Computed values

(110) TiCoNiCu surface (space group P4mm), 6.3 Å thin film; mBEEF; D(E) averaged from about 0.2 eV below to about 0.2 eV above EF: 0.549 states/eV per atom; spin polarization near EF: -15.51 %; highest spin magnetic moment among all atomic sites: 1.326 Bohr magnetons